Simulation summary

GFN1-xTB (tight binding) run on GeSi11 (P-4m2, tetragonal) finished: theoretical minimum direct band gap = 0.506 eV
vdW-DF run on In2GaAlSbAs2P (Cm, monoclinic) finished: atomic volume = 29 Å3/atom